Simulation summary

optB88-vdW predicts that WTaTe$_{4}$ (P$\bar{6}$m2) has a density of states within about 0.2 eV of the Fermi level of 0.533 states/eV per atom.
PW91 predicts that BaSrAl7Ge (P4mm) (+1% biaxial strain in the (001) plane) has a density of states within about 0.2 eV of the Fermi level of 0.335 states/eV per atom.
DFT (PBEsol) gives CoNiSi$_{2}$ (P4/mmm) (keeping the RuCoSi$_{2}$ lattice) a density of states within about 0.2 eV of the Fermi level of 0.622 states/eV per atom, a mean Fermi velocity of 3.877 10⁵ m/s, a Drude plasma energy (mean over directions) of 5.340 eV, a Drude plasma energy (in the basal plane) of 5.571 eV, a Drude plasma energy (along c) of 4.846 eV and a resistivity times mean free path, ρλ (mean over directions) of 8.481 10⁻¹⁶ Ω m².
DFT (PBE) gives Pd$_{5}$Ca (P6/mmm) (under +2.25% shear between [11$\bar{2}$0] and [0001]) a density of states within about 0.2 eV of the Fermi level of 0.850 states/eV per atom.